compound & space group & case & functional & remark & principal ⁶⁹Ga hyperfine value (smallest in size) [MHz] & principal ⁶⁹Ga hyperfine value (middle in size) [MHz] & principal ⁶⁹Ga hyperfine value (largest in size) [MHz] \\
\hline
wurtzite GaN & P6$_{3}$mc & B substitutional on Ga next to a Mn substitutional on Ga, charge +1, spin 3/2, about C1 symmetry, nucleus: Ga with 4 N at 1.93 to 2.01 Å, 3.17 Å from the atom with the most spin & HSE & the isotropic part lacks core polarization & 18.7 & 18.9 & 22.1 \\
beta-Ga2O3 & C2/m & Se on O's site, charge +1, spin 1/2, on the O site with 3 Ga at a mean 1.91 Å, about C1 symmetry, nucleus: Ga with 4 O at 1.82 to 1.88 Å, 2.99 Å from the atom with the most spin & HSE & this charge is never the stable one; the isotropic part lacks core polarization & -32.8 & -34.0 & -35.8 \\
zinc-blende GaAs & F-43m & Ga-on-As antisite defect next to a N substitutional on As, charge 0, spin 1, about Cs symmetry, nucleus: Ga with 3 As at 2.44 to 2.45 Å and 1 Ga at 2.59 Å, 2.59 Å from the atom with the most spin, mean of 2 alike & HSE & the ground state is unsure; the isotropic part lacks core polarization & 133 & 134 & 242 \\
cubic GaP & - & Li substitutional on Ga, charge -1, spin 1/2, about C3v symmetry, nucleus: Ga with 4 P at 2.34 to 2.38 Å, 2.34 Å from the atom with the most spin, mean of 3 alike & HSE & the isotropic part lacks core polarization & -48.5 & -54.2 & -57.9 \\